F interface diffusion at the Mo(110) ∥ TiN(111) CSL interface (Ti termination), 14:13 coincidence cell, rotation angle 0.8°, TiN strained by 0.2% and -2.7%
functional: RPBE
remark: the same calculation in r2SCAN missed its lab check; an idealized interface
activation energy for migration of interstitial F along [-111]: 1.20 eV
activation energy for migration of interstitial F along [1-12]: 1.20 eV